First-principles data

Within r2SCAN, ErPaO4 (P4/mmm, tetragonal) (remark: 4f moments left out) is found to have a magnetization M of 0.00 μB per atom. Within r2SCAN, LiBaCa2 (P4mm, tetragonal) (remark: the magnetic order is undecided) is found to have a magnetization M of 0.07 μB per atom.